Compound & Space group & Theory & Formation energy per atom [eV per atom] \\
\hline
Ge2Sb2S5 & Cm & PET-OMAD-S (machine-learned potential) & -0.25 \\